MoSSe in P6_3mc, 2D sheet, 2-layer slab / LDA / hole conductivity effective mass (directional harmonic mean): 1.044 m₀
MnPd4Zn in P2_1/m, neutral Mn_Pd (next to 2 Mn, 8 Pd and 3 Zn), 24-atom simulation cell / PBE (remark: not the ground state) / density of states within about 0.4 eV of the Fermi energy: 0.410 states/eV per atom / spin polarization near the Fermi level: -10.77 % / total spin moment per cell: 22.65 Bohr magnetons / maximum local spin moment: 3.905 Bohr magnetons